| Compound | Case | Method | Remark | O 1s binding energy (referenced to the vacuum level of the adsorbate-free surface, calibrated to one measured line) [eV] | XPS chemical shift of O 1s from the substrate component [eV] |
|---|---|---|---|---|---|
| α-cristobalite SiO2(101) with 4.9 single silanols per nm² | O atom (in AlClHO; bonded to H and Al; accepting an H bond from O) of the adsorbed product of the step O-AlCl2* + H2O → O-AlCl(OH)* + HCl (earlier: AlCl3 monomer binds at O-H and loses Cl as HCl), coverage 0.61 per nm² | PBEsol ΔSCF on r²SCAN+rVV10 geometries | its lab check passed, but had no case like this; the product may have lower forms | 538.06 | 0.12 |